Computed values

When WFe3Si2 (space group P4/mmm) is calculated with HSE03, the volume is 10.9 Å³/atom.